Calculated properties

Within SevenNet-l3i5+D3(BJ) (machine-learned potential), As₅O₁₄Sb₃ in P-1, #2 is found to have a bulk modulus of 31 GPa. AlPt₇ in Fm-3m, #225 was studied in GFN1-xTB (tight binding) (remark: without LO-TO splitting), where its highest zone-center phonon frequency equals 222 cm⁻¹. Hg₂Sn₂Sr in P2₁/m, #11 was studied in PBEsol, where its theoretical band gap equals 0.00 eV. Al₂CoNi in Pmma, #51 (biaxially strained by +2% in the (010) plane) was studied in r2SCAN, where its volume equals 11.8 Å³ per atom.